Calculated properties

Ru(0001) (clean surface), tetrakis(dimethylamido)hafnium adsorbed on a full inhibitor layer of chlorotrimethylsilane (bound by SiMe3Cl → SiC3H8Cl* + ½ H2; 1.9 per nm²), less one molecule per cell,, 1.57 nm² of surface per supercell
functional: r2SCAN+rVV10
remark: not checked against measurements; includes a rearrangement of the surface; the inhibitors move aside, over an unknown barrier; the reference layer relaxed to a lower form
adsorption energy for molecular (undissociated) adsorption, negative if favorable: -2.47 eV